Task: estimate the HSE06+SOC result for holes in ordered W0.875Mo0.125Se2 [P-6m2].
Answer: Seebeck coefficient S at T = 900 K and doping concentration 1e+18 cm⁻³ 654 uV/K, Seebeck coefficient S at T = 900 K and doping concentration 1e+19 cm⁻³ 457 uV/K, Seebeck coefficient S at T = 900 K and doping concentration 1e+20 cm⁻³ 263 uV/K and Seebeck coefficient S at T = 900 K and doping concentration 1e+21 cm⁻³ 91 uV/K

Q: What does HSE06+SOC give for electrons in BaZr2F10 [C2/c]?
A: The Seebeck coefficient S at T = 900 K and doping concentration 1e+18 cm⁻³ is -764 uV/K, the Seebeck coefficient S at T = 900 K and doping concentration 1e+19 cm⁻³ is -565 uV/K, the Seebeck coefficient S at T = 900 K and doping concentration 1e+20 cm⁻³ is -367 uV/K and the Seebeck coefficient S at T = 900 K and doping concentration 1e+21 cm⁻³ is -168 uV/K.

Q: What does r2SCAN+SOC give for holes in YScO3 [P63/mmc]?
A: The Seebeck coefficient S at T = 900 K and doping concentration 1e+18 cm⁻³ is 826 uV/K, the Seebeck coefficient S at T = 900 K and doping concentration 1e+19 cm⁻³ is 628 uV/K, the Seebeck coefficient S at T = 900 K and doping concentration 1e+20 cm⁻³ is 430 uV/K and the Seebeck coefficient S at T = 900 K and doping concentration 1e+21 cm⁻³ is 240 uV/K.

Q: What does HSE06+SOC give for electrons in Sr4N2S [Cmcm]?
A: The Seebeck coefficient S at T = 900 K and doping concentration 1e+18 cm⁻³ is -494 uV/K, the Seebeck coefficient S at T = 900 K and doping concentration 1e+19 cm⁻³ is -300 uV/K and the Seebeck coefficient S at T = 900 K and doping concentration 1e+20 cm⁻³ is -130 uV/K.

Q: What does HSE06 give for holes in KPrO2 [R-3m]?
A: The Seebeck coefficient S at T = 900 K and doping concentration 1e+18 cm⁻³ is 944 uV/K, the Seebeck coefficient S at T = 900 K and doping concentration 1e+19 cm⁻³ is 746 uV/K, the Seebeck coefficient S at T = 900 K and doping concentration 1e+20 cm⁻³ is 548 uV/K and the Seebeck coefficient S at T = 900 K and doping concentration 1e+21 cm⁻³ is 350 uV/K.

Task: estimate the r2SCAN+SOC result for holes in Ca4Bi6O13 [Amm2].
Answer: Seebeck coefficient S at T = 900 K and doping concentration 1e+18 cm⁻³ 763 uV/K, Seebeck coefficient S at T = 900 K and doping concentration 1e+19 cm⁻³ 565 uV/K, Seebeck coefficient S at T = 900 K and doping concentration 1e+20 cm⁻³ 368 uV/K and Seebeck coefficient S at T = 900 K and doping concentration 1e+21 cm⁻³ 181 uV/K

Task: estimate the r2SCAN+SOC result for holes in AuN2Te [P-1] (remark: The undoped crystal's own electrons and holes change the coefficient by 10 μV/K or more up to 10¹⁸ per cm³ at 600 K and up to 10¹⁹ at 900 K, and the second set's often at heavier doping and lower temperature too. Those values hang on the gap, and on giving electrons and holes the same relaxation time. r2SCAN usually makes a gap too narrow. HSE06 gives these bands a gap of 1.13 eV).
Answer: Seebeck coefficient S at T = 900 K and doping concentration 1e+18 cm⁻³ 48 uV/K, Seebeck coefficient S at T = 900 K and doping concentration 1e+19 cm⁻³ 390 uV/K, Seebeck coefficient S at T = 900 K and doping concentration 1e+20 cm⁻³ 243 uV/K and Seebeck coefficient S at T = 900 K and doping concentration 1e+21 cm⁻³ 75 uV/K

Task: estimate the HSE06+SOC result for holes in Bi2OS2 [P4/nmm].
Answer: Seebeck coefficient S at T = 900 K and doping concentration 1e+18 cm⁻³ 51 uV/K, Seebeck coefficient S at T = 900 K and doping concentration 1e+19 cm⁻³ 338 uV/K, Seebeck coefficient S at T = 900 K and doping concentration 1e+20 cm⁻³ 191 uV/K and Seebeck coefficient S at T = 900 K and doping concentration 1e+21 cm⁻³ 62 uV/K

Q: What does r2SCAN+SOC give for holes in Ca4NF5 [Immm]?
A: The Seebeck coefficient S at T = 900 K and doping concentration 1e+18 cm⁻³ is 830 uV/K, the Seebeck coefficient S at T = 900 K and doping concentration 1e+19 cm⁻³ is 632 uV/K, the Seebeck coefficient S at T = 900 K and doping concentration 1e+20 cm⁻³ is 434 uV/K and the Seebeck coefficient S at T = 900 K and doping concentration 1e+21 cm⁻³ is 234 uV/K.

Q: What does HSE06+SOC give for holes in BaZnTe2O7 [Ama2]?
A: The Seebeck coefficient S at T = 900 K and doping concentration 1e+18 cm⁻³ is 751 uV/K, the Seebeck coefficient S at T = 900 K and doping concentration 1e+19 cm⁻³ is 553 uV/K, the Seebeck coefficient S at T = 900 K and doping concentration 1e+20 cm⁻³ is 355 uV/K and the Seebeck coefficient S at T = 900 K and doping concentration 1e+21 cm⁻³ is 161 uV/K.

Task: estimate the r2SCAN+SOC result for electrons in Cu2MgSnTe4 [I-42m] (remark: The undoped crystal's own electrons and holes change the coefficient by 10 μV/K or more up to 10¹⁹ per cm³ at 600 K and up to 10²⁰ at 900 K, and the second set's often at heavier doping and lower temperature too. Those values hang on the gap, and on giving electrons and holes the same relaxation time. r2SCAN usually makes a gap too narrow. HSE06 gives these bands a gap of 0.75 eV).
Answer: Seebeck coefficient S at T = 900 K and doping concentration 1e+18 cm⁻³ -38 uV/K, Seebeck coefficient S at T = 900 K and doping concentration 1e+19 cm⁻³ -115 uV/K, Seebeck coefficient S at T = 900 K and doping concentration 1e+20 cm⁻³ -196 uV/K and Seebeck coefficient S at T = 900 K and doping concentration 1e+21 cm⁻³ -89 uV/K

Task: estimate the HSE06+SOC result for electrons in η-TiNi3 [P63/mmc].
Answer: Seebeck coefficient S at T = 900 K and doping concentration 1e+18 cm⁻³ 26 uV/K, Seebeck coefficient S at T = 900 K and doping concentration 1e+19 cm⁻³ 26 uV/K, Seebeck coefficient S at T = 900 K and doping concentration 1e+20 cm⁻³ 25 uV/K and Seebeck coefficient S at T = 900 K and doping concentration 1e+21 cm⁻³ 20 uV/K

Task: estimate the HSE06+SOC result for holes in TiO2 [Pnma].
Answer: Seebeck coefficient S at T = 900 K and doping concentration 1e+18 cm⁻³ 853 uV/K, Seebeck coefficient S at T = 900 K and doping concentration 1e+19 cm⁻³ 655 uV/K, Seebeck coefficient S at T = 900 K and doping concentration 1e+20 cm⁻³ 457 uV/K and Seebeck coefficient S at T = 900 K and doping concentration 1e+21 cm⁻³ 260 uV/K

Q: What does r2SCAN+SOC give for holes in BaCu2SnSe4 [Ama2] (remark: The undoped crystal's own electrons and holes change the coefficient by 10 μV/K or more up to 10¹⁹ per cm³ at 900 K, and the second set's often at heavier doping and lower temperature too. Those values, of which some even have their sign reversed, hang on the gap, and on giving electrons and holes the same relaxation time. r2SCAN usually makes a gap too narrow. HSE06 gives these bands a gap of 1.50 eV)?
A: The Seebeck coefficient S at T = 900 K and doping concentration 1e+18 cm⁻³ is -114 uV/K, the Seebeck coefficient S at T = 900 K and doping concentration 1e+19 cm⁻³ is 505 uV/K, the Seebeck coefficient S at T = 900 K and doping concentration 1e+20 cm⁻³ is 370 uV/K and the Seebeck coefficient S at T = 900 K and doping concentration 1e+21 cm⁻³ is 178 uV/K.

Q: What does HSE06+SOC give for electrons in BiInTe [Pnma]?
A: The Seebeck coefficient S at T = 900 K and doping concentration 1e+18 cm⁻³ is -148 uV/K, the Seebeck coefficient S at T = 900 K and doping concentration 1e+19 cm⁻³ is -255 uV/K, the Seebeck coefficient S at T = 900 K and doping concentration 1e+20 cm⁻³ is -200 uV/K and the Seebeck coefficient S at T = 900 K and doping concentration 1e+21 cm⁻³ is -76 uV/K.

Q: What does r2SCAN+SOC give for electrons in LiBaGe2 [Pnma] (remark: The undoped crystal's own electrons and holes change the coefficient by 10 μV/K or more up to 10²¹ per cm³ at 300 K, up to 10²¹ at 600 K and up to 10²¹ at 900 K, and the second set's often at heavier doping and lower temperature too. Those values, of which some even have their sign reversed, hang on the overlap, and on giving electrons and holes the same relaxation time. r2SCAN can close a real gap. HSE06 gives these bands no gap)?
A: The Seebeck coefficient S at T = 900 K and doping concentration 1e+18 cm⁻³ is 4 uV/K, the Seebeck coefficient S at T = 900 K and doping concentration 1e+19 cm⁻³ is 5 uV/K, the Seebeck coefficient S at T = 900 K and doping concentration 1e+20 cm⁻³ is 5 uV/K and the Seebeck coefficient S at T = 900 K and doping concentration 1e+21 cm⁻³ is 9 uV/K.

Task: estimate the HSE06+SOC result for electrons in Sr3B2N4 [Pm-3m].
Answer: Seebeck coefficient S at T = 900 K and doping concentration 1e+18 cm⁻³ -515 uV/K, Seebeck coefficient S at T = 900 K and doping concentration 1e+19 cm⁻³ -319 uV/K and Seebeck coefficient S at T = 900 K and doping concentration 1e+20 cm⁻³ -141 uV/K

Q: What does HSE06+SOC give for electrons in cubic perovskite RbPbF3?
A: The Seebeck coefficient S at T = 900 K and doping concentration 1e+18 cm⁻³ is -532 uV/K, the Seebeck coefficient S at T = 900 K and doping concentration 1e+19 cm⁻³ is -336 uV/K and the Seebeck coefficient S at T = 900 K and doping concentration 1e+20 cm⁻³ is -158 uV/K.

Q: What does r2SCAN+SOC give for electrons in ordered GeSe0.5S0.5 [P21/m] (remark: The undoped crystal's own electrons and holes change the coefficient by 10 μV/K or more up to 10¹⁸ per cm³ at 900 K, and the second set's often at heavier doping and lower temperature too. Those values hang on the gap, and on giving electrons and holes the same relaxation time. r2SCAN usually makes a gap too narrow. HSE06 gives these bands a gap of 1.52 eV)?
A: The Seebeck coefficient S at T = 900 K and doping concentration 1e+18 cm⁻³ is -702 uV/K, the Seebeck coefficient S at T = 900 K and doping concentration 1e+19 cm⁻³ is -514 uV/K, the Seebeck coefficient S at T = 900 K and doping concentration 1e+20 cm⁻³ is -318 uV/K and the Seebeck coefficient S at T = 900 K and doping concentration 1e+21 cm⁻³ is -133 uV/K.

Task: estimate the r2SCAN+SOC result for electrons in CaBiO3 [R3] (remark: The electrons are so heavy that they may hop rather than move in bands, which the calculation assumes).
Answer: Seebeck coefficient S at T = 900 K and doping concentration 1e+18 cm⁻³ -826 uV/K, Seebeck coefficient S at T = 900 K and doping concentration 1e+19 cm⁻³ -627 uV/K, Seebeck coefficient S at T = 900 K and doping concentration 1e+20 cm⁻³ -428 uV/K and Seebeck coefficient S at T = 900 K and doping concentration 1e+21 cm⁻³ -226 uV/K

Q: What does HSE06+SOC give for holes in BiTaF8 [P21/m] (remark: The holes are so heavy that they may hop rather than move in bands, which the calculation assumes)?
A: The Seebeck coefficient S at T = 900 K and doping concentration 1e+18 cm⁻³ is 821 uV/K, the Seebeck coefficient S at T = 900 K and doping concentration 1e+19 cm⁻³ is 623 uV/K, the Seebeck coefficient S at T = 900 K and doping concentration 1e+20 cm⁻³ is 424 uV/K and the Seebeck coefficient S at T = 900 K and doping concentration 1e+21 cm⁻³ is 225 uV/K.

Task: estimate the r2SCAN+SOC result for holes in CaZr(BO3)2 [R-3].
Answer: Seebeck coefficient S at T = 900 K and doping concentration 1e+18 cm⁻³ 832 uV/K, Seebeck coefficient S at T = 900 K and doping concentration 1e+19 cm⁻³ 634 uV/K, Seebeck coefficient S at T = 900 K and doping concentration 1e+20 cm⁻³ 435 uV/K and Seebeck coefficient S at T = 900 K and doping concentration 1e+21 cm⁻³ 238 uV/K

Task: estimate the r2SCAN+SOC result for holes in Sc2(SO4)3 [R-3c].
Answer: Seebeck coefficient S at T = 900 K and doping concentration 1e+18 cm⁻³ 810 uV/K, Seebeck coefficient S at T = 900 K and doping concentration 1e+19 cm⁻³ 611 uV/K, Seebeck coefficient S at T = 900 K and doping concentration 1e+20 cm⁻³ 414 uV/K and Seebeck coefficient S at T = 900 K and doping concentration 1e+21 cm⁻³ 222 uV/K

Task: estimate the r2SCAN+SOC result for electrons in Cu3ScS3 [R-3] (remark: The undoped crystal's own electrons and holes change the coefficient by 10 μV/K or more up to 10¹⁸ per cm³ at 900 K, and the second set's often at heavier doping and lower temperature too. Those values hang on the gap, and on giving electrons and holes the same relaxation time. r2SCAN usually makes a gap too narrow. HSE06 gives these bands a gap of 1.95 eV).
Answer: Seebeck coefficient S at T = 900 K and doping concentration 1e+18 cm⁻³ -573 uV/K, Seebeck coefficient S at T = 900 K and doping concentration 1e+19 cm⁻³ -569 uV/K, Seebeck coefficient S at T = 900 K and doping concentration 1e+20 cm⁻³ -374 uV/K and Seebeck coefficient S at T = 900 K and doping concentration 1e+21 cm⁻³ -183 uV/K

Q: What does HSE06+SOC give for electrons in ZnAlON [Pmc21]?
A: The Seebeck coefficient S at T = 900 K and doping concentration 1e+18 cm⁻³ is -477 uV/K, the Seebeck coefficient S at T = 900 K and doping concentration 1e+19 cm⁻³ is -282 uV/K and the Seebeck coefficient S at T = 900 K and doping concentration 1e+20 cm⁻³ is -113 uV/K.

Task: estimate the HSE06+SOC result for electrons in scheelite-type BaMoO4 [I41/a].
Answer: Seebeck coefficient S at T = 900 K and doping concentration 1e+18 cm⁻³ -835 uV/K, Seebeck coefficient S at T = 900 K and doping concentration 1e+19 cm⁻³ -637 uV/K, Seebeck coefficient S at T = 900 K and doping concentration 1e+20 cm⁻³ -439 uV/K and Seebeck coefficient S at T = 900 K and doping concentration 1e+21 cm⁻³ -242 uV/K

Q: What does r2SCAN+SOC give for holes in Pr2Ti2O5S2 [I4/mmm] (remark: The undoped crystal's own electrons and holes change the coefficient by 10 μV/K or more up to 10¹⁸ per cm³ at 900 K, and the second set's often at heavier doping and lower temperature too. Those values hang on the gap, and on giving electrons and holes the same relaxation time. r2SCAN usually makes a gap too narrow. In the DFT code and without spin-orbit coupling, HSE06 gives these bands a gap of 2.05 eV)?
A: The Seebeck coefficient S at T = 900 K and doping concentration 1e+18 cm⁻³ is 613 uV/K, the Seebeck coefficient S at T = 900 K and doping concentration 1e+19 cm⁻³ is 459 uV/K, the Seebeck coefficient S at T = 900 K and doping concentration 1e+20 cm⁻³ is 271 uV/K and the Seebeck coefficient S at T = 900 K and doping concentration 1e+21 cm⁻³ is 145 uV/K.

Task: estimate the HSE06+SOC result for electrons in Ba2MgO3 [C2/c].
Answer: Seebeck coefficient S at T = 900 K and doping concentration 1e+18 cm⁻³ -732 uV/K, Seebeck coefficient S at T = 900 K and doping concentration 1e+19 cm⁻³ -534 uV/K, Seebeck coefficient S at T = 900 K and doping concentration 1e+20 cm⁻³ -336 uV/K and Seebeck coefficient S at T = 900 K and doping concentration 1e+21 cm⁻³ -146 uV/K

Task: estimate the HSE06+SOC result for holes in InSbSe [Pm].
Answer: Seebeck coefficient S at T = 900 K and doping concentration 1e+18 cm⁻³ 613 uV/K, Seebeck coefficient S at T = 900 K and doping concentration 1e+19 cm⁻³ 416 uV/K, Seebeck coefficient S at T = 900 K and doping concentration 1e+20 cm⁻³ 224 uV/K and Seebeck coefficient S at T = 900 K and doping concentration 1e+21 cm⁻³ 69 uV/K

Task: estimate the r2SCAN+SOC result for electrons in ThRh2 [P63/mmc] (remark: The undoped crystal's own electrons and holes change the coefficient by 10 μV/K or more up to 10²¹ per cm³ at 300 K, up to 10²¹ at 600 K and up to 10²¹ at 900 K, and the second set's often at heavier doping and lower temperature too. Those values hang on the overlap, and on giving electrons and holes the same relaxation time. HSE06 gives these bands no gap).
Answer: Seebeck coefficient S at T = 900 K and doping concentration 1e+18 cm⁻³ -6 uV/K, Seebeck coefficient S at T = 900 K and doping concentration 1e+19 cm⁻³ -6 uV/K, Seebeck coefficient S at T = 900 K and doping concentration 1e+20 cm⁻³ -8 uV/K and Seebeck coefficient S at T = 900 K and doping concentration 1e+21 cm⁻³ -24 uV/K

Q: What does r2SCAN+SOC give for holes in Sb3AsS6 [Pmc21] (remark: The undoped crystal's own electrons and holes change the coefficient by 10 μV/K or more up to 10¹⁸ per cm³ at 900 K, and the second set's often at heavier doping and lower temperature too. Those values hang on the gap, and on giving electrons and holes the same relaxation time. r2SCAN usually makes a gap too narrow. HSE06 gives these bands a gap of 1.42 eV)?
A: The Seebeck coefficient S at T = 900 K and doping concentration 1e+18 cm⁻³ is 330 uV/K, the Seebeck coefficient S at T = 900 K and doping concentration 1e+19 cm⁻³ is 543 uV/K, the Seebeck coefficient S at T = 900 K and doping concentration 1e+20 cm⁻³ is 353 uV/K and the Seebeck coefficient S at T = 900 K and doping concentration 1e+21 cm⁻³ is 168 uV/K.

Task: estimate the HSE06+SOC result for holes in Sr2InF7 [P21/c] (remark: The holes are so heavy that they may hop rather than move in bands, which the calculation assumes).
Answer: Seebeck coefficient S at T = 900 K and doping concentration 1e+18 cm⁻³ 918 uV/K, Seebeck coefficient S at T = 900 K and doping concentration 1e+19 cm⁻³ 720 uV/K, Seebeck coefficient S at T = 900 K and doping concentration 1e+20 cm⁻³ 522 uV/K and Seebeck coefficient S at T = 900 K and doping concentration 1e+21 cm⁻³ 325 uV/K